With PET-OMat-S+D3(BJ) (machine-learned potential), we obtain for S3Sb4SeTe2 in Pm a compression modulus of 30 GPa.

Calculations on GeSiSn2 in P3m1 with DFT-PBE yield a compression modulus of 47 GPa.

With SevenNet-l3i5 (machine-learned potential), we obtain for Ba3BiNa3P2 in P-6 a compression modulus of 30 GPa.

Calculations on Cd2HgS5Zn2 in R3m with Stillinger-Weber (force field) yield a compression modulus of 78 GPa.

With DFT-PBE, we obtain for Ba2O6SnZr in Fm-3m a compression modulus of 139 GPa.

With PET-OMat-S (machine-learned potential), we obtain for Al2Ga2N3P in Fmm2 a compression modulus of 139 GPa.

Calculations on BiPd6Sb3Se4 in Cm with PET-OMAD-S (machine-learned potential) yield a compression modulus of 70 GPa.

With DFT-PBEsol, we obtain for fcc scandium a compression modulus of 54 GPa. When Sc (P63/mmc) is measured, the bulk modulus is 56.7 GPa (298 K).

With DFT (r2SCAN), we obtain for HfNiO3 in R-3 a compression modulus of 182 GPa.

With DFT (r2SCAN), we obtain for Ge3N8Si3 in C2 a compression modulus of 242 GPa.

Calculations on CsF6KPd in F-43m with DFT-PBEsol yield a compression modulus of 17 GPa.

With DFT (LDA), we obtain for Al2InMgSi2 in Pmn21 a compression modulus of 68 GPa.